- trigonal PbGe2ZrTe5 in P3m1: LDA density of states within about 0.2 eV of the Fermi level 0.236 states/eV per atom